Simulation summary

According to HISS, an O vacancy in the near-interface region of SiO2 on polar-face Al0.25Ga0.75N (3.6 Å into the amorphous SiO2 from interface 1, the metal face, (0001), of Al0.25Ga0.75N against SiO2, at a site bonded to 2 Si) (remark: one site in one model; the same calculation in HSE06 missed its lab check) has a thermodynamic charge-state transition energy (+2/+1) from the valence band top of Al0.25Ga0.75N of 2.99 eV and a thermodynamic charge-state transition energy (+1/0) from the valence band top of Al0.25Ga0.75N of 3.87 eV.

According to hybrid DFT (HSE06), an N vacancy in the near-interface region of Si3N4 on polar-face Al0.25Ga0.75N (1.2 Å into the amorphous Si3N4 from interface 1, the metal face, (0001), of Al0.25Ga0.75N against Si3N4) (remark: one site in one model; a metastable level; this method missed its lab check) has a thermodynamic charge-state transition energy (+3/+2) from the valence band top of Al0.25Ga0.75N of 1.35 eV.

At the HISS level, missing O atom near the interface of an Al2O3 film on Al0.25Ga0.75N(0001) (0.8 Å into the amorphous Al2O3 from interface 1, the Ga face, (0001), of Al0.25Ga0.75N against Al2O3, at a site bonded to 2 Al + 1 Ga) (remark: one site in one model; a metastable level in HSE06; the same calculation in HSE06 missed its lab check) shows a thermodynamic charge-state transition energy (+1/0) from the valence band top of Al0.25Ga0.75N of 2.56 eV.